First-principles data

Crystal  Symmetry  Functional  Band gap by r2SCANh [eV]  Excess of the least direct gap over the band gap by r2SCANh [eV]
NiRuCl6  R3  r²SCANh  1.10  0.11
CuNi₃Fe₅Cr₃O₁₆  Cm  r²SCANh  2.20  0.04